Simulation summary

At the PBE0-D3(BJ)//ωB97X-D3(BJ) level, the gas-phase dissociation MgCl(OiPr) → MgCl + OiPr (remark: not checked against measurements) shows a ΔE_diss(0 K) of 3.82 eV.